Task: estimate the LAK on r²SCAN geometries result for an O atom (of a hydroxyl; neighbours Ga at 1.92 Å (which has 5 O), Zn at 2.00 Å (4 O); H at 0.995 Å; 1.0 Å from the defect) at interstitial H (charge +1; as a hydroxyl; nearest metals Ga at 2.3 Å, Zn at 2.5 Å, Zn at 2.9 Å, In at 3.0 Å and In at 3.1 Å) in non-crystalline In–Ga–Zn oxide with [In]:[Ga]:[Zn] = 2:2:1 (remark: such values missed their lab check; a learned potential made the glass).
Answer: nuclear quadrupole coupling constant C_Q of ¹⁷O 5.75 MHz and quadrupole asymmetry parameter η 0.51

Task: estimate the r²SCAN+rVV10 result for one Br atom on free-standing monolayer h-BN with a four-atom hole (one N and its three neighbours) whose 6 rim atoms are replaced by O (where the atom lands).
Answer: perpendicular distance to the sheet mid-plane 2.45 Å, q_Bader(Br) -0.05 e, magnetic moment in the PAW sphere of Br 0.64 μB, distance from the guest Br to the nearest O atom in the sheet 3.02 Å, maximum displacement magnitude u_max among sheet atoms 0.06 Å and total magnetic moment 1 μB

Task: estimate the transition-state theory on HSE06-D3(BJ)//r²SCAN+rVV10 result for the reaction O-WF5* + H2O → O-WF4(OH)* + HF (co-reactant's ligand exchange; following O-H* + WF6 → O-WF5* + HF; the grafted W is bonded to one O of the surface) on α-cristobalite SiO2(101) with 4.9 single Si-OH groups per nm² (surface supercell of 1.63 nm²) (remark: r2SCAN+rVV10 missed its lab check on barriers).
Answer: common logarithm of the rate constant in s⁻¹ for the adsorbed reactant to cross the barrier at 300 °C 3.4 and common logarithm of the rate constant in s⁻¹ for the adsorbed reactant to cross the barrier at 400 °C 4.4

Q: What does HSE06 hybrid DFT give for a substitutional Au impurity at the Si site (Au(Si)) in β-Si3N4 (total spin moment of 0 μB in the -1 charge state and 1 μB in the -2 charge state, with a metastable structure in the -2 charge state) (remark: the spin is unsure)?
A: The mass-weighted displacement ΔQ between charge states -1 and -2 is 1.58 amu^½ Å and the peak atomic displacement for the -1/-2 charge-state pair is 0.12 Å.

Q: What does r2SCAN meta-GGA give for the O primary knock-on atom (PKA) in HfO2 (monoclinic baddeleyite structure, axes a < b < c, β = 99°, bonded to 4 Hf, 192-atom cell at 0 K, kicked along [0.99 -1 -0.94], 71° from pointing at a bonded neighbour, on a line that passes 0.1 Å from the O atom 3.6 Å ahead, one trajectory after a recoil of 14.3 eV) (remark: not checked against measurements)?
A: The E_stored (relaxed defect configuration) is 5.01 eV.

Q: What does rev-vdW-DF2//r²SCAN+rVV10 give for the reaction Hf(MeCp)2Me(OMe) → Hf(MeCp)2(OMe)* + Me* (Hf(MeCp)2Me(OMe) = methoxo(methyl)bis(methylcyclopentadienyl)hafnium) at a full inhibitor layer of 3-hexyne (bound by hexyne → C6H9* + ½ H2; 3.4 per nm²) on bare W(110) surface (supercell area of 1.48 nm²) (remark: not checked against measurements)?
A: The E_TS − E(separated reactants) is 2.41 eV, the activation energy from the adsorbed state is 3.04 eV and the E_TS(inhibited) − E_TS(uninhibited), each at its best site is 4.95 eV.

Task: estimate the B3LYP-D4/C-PCM with no outer waters result for [ZrCl(OH)2(H2O)3]⁺ in aqueous solution (distorted coordination octahedron, total spin 0).
Answer: harmonic wavenumber of the highest-frequency mode 3849 cm⁻¹

Task: estimate the HSE06 on r²SCAN geometries result for an In atom (bonded to 5 O; 3.98 Å from the defect) at an O vacancy (charge +2; the missing O was bonded to 4 In; nearest metals In at 1.7 Å, In at 2.1 Å, In at 2.3 Å, In at 2.5 Å and Zn at 3.2 Å) in non-crystalline In–Ga–Zn oxide with [In]:[Ga]:[Zn] = 5:1:6 (remark: such values missed their lab check, which had only other elements; a learned potential made the glass; includes a lasting rearrangement of the glass).
Answer: ¹¹⁵In nuclear quadrupole coupling constant (C_Q) -240 MHz

Task: estimate the transition-state theory on optB88-vdW//r²SCAN+rVV10 result for dicarbonyl(cyclopentadienyl)(ethyl)ruthenium adsorbed on TiN(111) with θ(O) = 1 at the next N sites and θ(H) = 1/3 on top of the O (supercell area of 0.93 nm²) (remark: not checked against measurements).
Answer: Arrhenius E_a for molecular desorption at 250 °C 0.91 eV, log10 of the rate constant for non-dissociative desorption in s⁻¹ at 150 °C 7.4, log10 of the rate constant for non-dissociative desorption in s⁻¹ at 250 °C 9.5, log10 of the rate constant for non-dissociative desorption in s⁻¹ at 350 °C 10.9 and log10 of the rate constant for non-dissociative desorption in s⁻¹ at 450 °C 11.9

Task: estimate the ωB97M-V//ωB97X-D3(BJ) result for the reaction RuCl(CO)3(g) → RuCl(CO)2(g) + CO(g) (remark: not checked against measurements).
Answer: BDE(0 K) 1.17 eV

Task: estimate the RPBE//rev-vdW-DF2 result for the N2H4 adsorbate on Mo(111) (remark: the same calculation in rev-vdW-DF2 missed its lab check on binding energies).
Answer: harmonic Gibbs free energy of adsorption at 10 Pa and 200 °C 0.56 eV, harmonic Gibbs free energy of adsorption at 10 Pa and 300 °C 0.81 eV and harmonic Gibbs free energy of adsorption at 10 Pa and 400 °C 1.06 eV

Q: What does PBE0-D3(BJ) give for the gas-phase reaction Ir(thd)(CO)2 → Ir(CO)2 + thd (thd: 2,2,6,6-tetramethyl-3,5-heptanedionato) (remark: not checked against measurements; spin-orbit coupling is treated only roughly)?
A: The bond dissociation enthalpy at 298 K is 444.2 kJ mol⁻¹ and the ΔS_rxn at 298 K and 1 bar is 225 J/(mol K).

Q: What does HISS give for the C interstitial (C(i)) in monoclinic Ga2O3 (net magnetization 1 μB (q = -1), 0 μB (q = -2)) (remark: the host also self-traps holes; such values missed their lab check)?
A: The E_em for hole capture at q = -2 (vertical, if radiative) is 3.10 eV.

Task: estimate the CCSD(T)//ωB97X-D3(BJ) result for the gas-phase dissociation As(iPr)Cl2 → AsCl2 + iPr (remark: not checked against measurements).
Answer: BDE(0 K) 2.57 eV

Task: estimate the r²SCAN with HSE06 band edges result for a substitutional Mo impurity at the Ge site (Mo(Ge)) in α-quartz GeO2 (P3_121, No. 152) (each chemical potential set to the energy per atom of the pure element) (remark: not checked against measurements).
Answer: formation energy (E_F = E_g/2) -0.41 eV and most stable charge state with the Fermi level at midgap 2 e

Q: What does r²SCAN+rVV10 give for the reaction Mg* + Cl* + HBr(g) → MgBr* + HCl(g) at a top Mg atom (originally bonded to 5 Cl) on MgCl2(10-14) (1.56 nm² cell) (remark: not checked against measurements)?
A: The reaction energy of the ligand uptake step is -0.02 eV.

Q: What does r2SCAN meta-GGA give for a single Mg impurity atom in fluorosilicate glass (FSG) (SiOF) with 7% F (+2 charge state, average over supercells) (remark: the glass is a bond-switching model)?
A: The QTAIM charge of Mg at the transition state of migration is 1.80 e, the net spin moment at the migration saddle point is 0 μB, the nearest-neighbor distance of Mg at the transition state of migration is 1.98 Å and the strain energy of the glass at the transition state of migration is 2.43 eV.

Task: estimate the DFT (PBEsol) result for PuNi3-type YIr3 (crystal structure from r2SCAN).
Answer: product of bulk resistivity and electron mean free path for current along a, with constant mean free path 15.1 ×10⁻¹⁶ Ω m², (ρ₀λ)_c, constant mean free path 12.6 ×10⁻¹⁶ Ω m² and ρλ product (constant mean free path, from the direction-averaged conductivity) 14.1 ×10⁻¹⁶ Ω m²

Q: What does transition-state theory on r²SCAN+rVV10 give for MoO2Cl2 adsorbed on a full inhibitor layer of CF3C2H4SH (bound by CF3C2H4SH + OH* → C3H4SF3* + H2O; 2.7 per nm²) on amorphous Al2O3 with 7.2 OH per nm² (1.11 nm² cell, gas at 10 Pa) (remark: not checked against measurements; one patch of a glass that a learned potential made; the slab has a lower form; with estimated vibrations)?
A: The log10 of the equilibrium fractional coverage by the intact molecule at 400 °C, ignoring reactions is -4.3.

Q: What does HSE06-D3(BJ)//r²SCAN+rVV10 give for the reaction Zn* + 2 F* + SiCl4(g) → ZnFCl(g) + SiFCl3(g) at the added Zn atom (originally bonded to 5 F) on ZnF2(110) + 1 ZnF2 unit (cell area 1.65 nm²) (remark: r2SCAN+rVV10 missed its lab check on which materials etch)?
A: The overall reaction energy, normalised to the number of atoms removed is 0.99 eV.

Task: estimate the LAK on r²SCAN geometries result for an O atom (bonded to 1 In and 2 Ga at 1.85 to 2.18 Å) in amorphous InGaZnO4 of low density (5.53 g/cm³) (defect-free, quenched sample 4) (remark: such values missed their lab check; a learned potential made the glass).
Answer: nuclear quadrupole coupling constant C_Q of ¹⁷O 4.80 MHz

Q: What does r²SCAN+rVV10 give for wurtzite GaN with Ca on 12.5% of the cation sites and Sn on 12.5% of the cation sites (stress-free, one quasi-random Ga36Ca6Sn6N48 cell, single domain) (remark: this method missed its lab check)?
A: The piezoelectric strain constant d33 is 5.8 pm/V, the piezoelectric strain constant d31 is -2.6 pm/V, the piezoelectric strain constant d15 is -4.4 pm/V and the d33,f piezo coefficient of a clamped thin film (c-axis direction) is 3.88 pm/V.

Q: What does r2SCAN meta-GGA give for interstitial C in CaSi2 (R-3m) (remark: a host atom left its site as it relaxed)?
A: The relaxation volume V_rel calculated with a supercell of 192 lattice sites is 13.1 Å³, the shortest defect–Si distance is 1.81 Å and the Bader net charge of the carbon atom forming the defect is -2.69 e.

Q: What does HSE06 on r²SCAN geometries give for an In atom (bonded to 5 O; 3.66 Å from the defect) at an O vacancy (charge 0; the missing O was bonded to 4 In; nearest metals In at 1.8 Å, In at 2.0 Å, In at 2.8 Å, In at 2.8 Å and In at 3.7 Å) in a-InZnO (In:Zn = 5:1) (remark: such values missed their lab check, which had only other elements; a learned potential made the glass; the structure isn't a minimum in HSE06; it may ionize in a larger cell; includes a lasting rearrangement of the glass)?
A: The ¹¹⁵In nuclear quadrupole coupling constant (C_Q) is -158 MHz.

Task: estimate the harmonic transition-state theory on RPBE//rev-vdW-DF2 result for the SiCl2CH3* → CH3* + SiCl2* reaction on silicon-terminated MnP-type RhSi(011) (axes b < a < c).
Answer: log10 of the forward rate coefficient in s⁻¹ at 200 °C 3.7, log10 of the forward rate coefficient in s⁻¹ at 300 °C 5.2, log10 of the forward rate coefficient in s⁻¹ at 400 °C 6.3 and log10 k_b (s⁻¹ per site, unit coverages) at 300 °C 0.4

Task: estimate the r²SCAN+rVV10 result for HfCl4 on clean Ag(111) (molecular adsorption, coverage 0.87 nm⁻²).
Answer: d_min(Hf_ads-Ag_surf) 2.76 Å, d_min(Cl_ads-Ag_surf) 2.74 Å and largest Δr(Hf–Cl) upon adsorption 0.158 Å

Q: What does PBEsol (partly with r²SCAN force constants) + T-matrix and Boltzmann transport give for a substitutional Br impurity at the C site (Br(C)) in 4H-SiC (4H structure, h site of the C sublattice, defect charge +3, 1 × 10^20 defects per cm³, scattering by free carriers omitted) (remark: the same calculation in r2SCAN missed its lab check on dopants that give free carriers; from a small supercell, whose images affect the defect strongly)?
A: The average inverse relaxation time for phonon-defect scattering at 2 THz (mass term only) is 0.57 ns⁻¹, the average inverse relaxation time for phonon-defect scattering at 3 THz (mass term only) is 3.9 ns⁻¹, the average inverse relaxation time for phonon-defect scattering at 4 THz (mass term only) is 20 ns⁻¹, the average inverse relaxation time for phonon-defect scattering at 6 THz (mass term only) is 270 ns⁻¹, the average inverse relaxation time for phonon-defect scattering at 8 THz (mass term only) is 84 ns⁻¹ and the average inverse relaxation time for phonon-defect scattering at 12 THz (mass term only) is 70 ns⁻¹.

Task: estimate the LAK + Boltzmann transport with a constant relaxation time result for hcp Re (P6_3/mmc, No. 194) (crystal structure from r2SCAN) (remark: the same calculation in r2SCAN missed its lab check on Hall coefficients for a constant mean free path; the lattice has imaginary phonons at 295 K in one or more functionals).
Answer: ordinary R_H (B ∥ a, B → 0, 295 K) 0.950 ×10⁻¹⁰ m³/C, ordinary weak-field Hall coefficient at 295 K with the field along the c axis (negative for electron-like carriers) 2.34 ×10⁻¹⁰ m³/C and 295 K ordinary Hall coeff. (low field, avg. over directions, − for electrons, + for holes) 1.41 ×10⁻¹⁰ m³/C

Q: What does LAK + Landauer transport give for the asymmetric 81° grain boundary (5 -2 2)/(-9 5 -6) in L10 TiAl (remark: the same calculation in r2SCAN missed its lab check on pure metals' clean boundaries; without spin, though a magnetic state lies lower)?
A: The area-normalized resistance is 1.58 fΩ m², the mean electron reflectivity is 57.1 % and the area-normalized Landauer conductance is 0.3609 ×10¹⁵ S/m².

Task: estimate the HSE06 ΔSCF result for an O atom (bonded to 1 Al at 1.75 Å and 1 Ga at 1.86 Å with an angle of 111°; 0.1 Å into the amorphous Al2O3 from the interface) in a stack of cation-terminated In0.5Ga0.5As(001) capped with Al2O3 (remark: atoms' shifts narrowly missed their lab check; one small model of the interface; the alloy is an ordered stand-in).
Answer: core-level shift (CLS) of O 1s from its mean binding energy at interior sites of the amorphous Al2O3 -1.63 eV

Task: estimate the ωB97M-V//ωB97X-D3(BJ) result for the gas-phase dissociative electron attachment e⁻ + MoOClBr → MoOBr⁻ + Cl (remark: not checked against measurements; a ground state's spin is unsure).
Answer: thermochemical threshold at 0 K 2.86 eV

Task: estimate the PBE0-D3(BJ)//ωB97X-D3(BJ) result for the gas-phase dissociation WO(NMe2) → W(NMe2) + O (remark: not checked against measurements).
Answer: BDE(0 K) 7.38 eV